Simulation summary

At the r2SCAN+rVV10 level, B2H6 adsorbed on bare Ir(111) (coverage 0.98 per nm², reacted: split into B2H3 (on Ir) and 3 × H (on Ir), 4 B-H bonds opened) shows a q_Bader(adsorbate), summed over its original atoms of 0.08 e and a ΔΦ_ads of -0.38 eV.

At the r2SCAN+rVV10 level, GeH4 adsorbed on the clean Rh(111) surface (coverage 1.01 per nm², reacted: split into GeH (on Rh) and 3 × H (on Rh), 3 Ge-H bonds opened) shows a q_Bader(adsorbate), summed over its original atoms of -0.08 e and a ΔΦ_ads of -0.28 eV.

According to r2SCAN+rVV10, F2 on Ru(0001)-(1×1)-H with H in fcc hollow sites (coverage 0.99 per nm², reacted: split into HF (with H from the surface, unbound) and F (on Ru), 1 F-F bond opened) has a q_Bader(adsorbate), summed over its original atoms of -1.46 e and a ΔΦ_ads of 0.67 eV.

At the r2SCAN+rVV10 level, Si(100)-(2×1) with one OH and one H on each dimer (OH all on the same side of the row) and adsorbed F2 (coverage 0.85 per nm², reacted: split into 2 × F (on Si), 1 F-F bond opened) (remark: some Bader basins are ill defined) shows a q_Bader(adsorbate), summed over its original atoms of -1.76 e.

According to r2SCAN+rVV10, ClF3 on the bare Ta-terminated θ-TaN(0001) surface (coverage 1.12 per nm², reacted: split into Cl (on Ta) and 3 × F (on Ta), 3 Cl-F bonds opened) (remark: the surface is metastable, as it has a lower form) has a q_Bader(adsorbate), summed over its original atoms of -2.94 e and a ΔΦ_ads of -0.54 eV.

According to r2SCAN+rVV10, F2 adsorbed on Mo(110), with half a layer of O in threefold hollows (2×1) (coverage 0.89 per nm², reacted: split into 2 × F (on Mo), 1 F-F bond opened) has a q_Bader(adsorbate), summed over its original atoms of -1.42 e and a ΔΦ_ads of 0.30 eV.

At the r2SCAN+rVV10 level, SF4 on clean TiN(100) (coverage 0.86 per nm², reacted: split into SF (on Ti) and 3 × F (on Ti), 3 S-F bonds opened) shows a q_Bader(adsorbate), summed over its original atoms of -2.51 e and a ΔΦ_ads of 2.09 eV.

At the r2SCAN+rVV10 level, HCl on clean ZrN(100) (coverage 0.73 per nm², reacted: split into Cl (on Zr) and H (on Zr), 1 Cl-H bond opened) (remark: the program warned about an electronic state) shows a q_Bader(adsorbate), summed over its original atoms of -1.37 e and a ΔΦ_ads of 1.16 eV.

At the r2SCAN+rVV10 level, O3 adsorbed on bare Ta(110) (coverage 0.81 per nm², reacted: split into 3 × O (on Ta), 2 O-O bonds opened) shows a q_Bader(adsorbate), summed over its original atoms of -3.77 e and a ΔΦ_ads of -0.18 eV.

At the r2SCAN+rVV10 level, SiH4 adsorbed on bare Ti(0001) (coverage 0.84 per nm², reacted: split into SiH (on Ti) and 3 × H (on Ti), 3 Si-H bonds opened) (remark: the slab's magnetism is unchecked; the slab's magnetism is probably much exaggerated; some Bader basins are ill defined) shows a q_Bader(adsorbate), summed over its original atoms of -3.19 e.

At the r2SCAN+rVV10 level, O3 over W(110) half covered by a (2×1) O adlayer in threefold hollows (coverage 0.88 per nm², reacted: split into 3 × O (on W), 2 O-O bonds opened) shows a q_Bader(adsorbate), summed over its original atoms of -3.28 e and a ΔΦ_ads of 0.50 eV.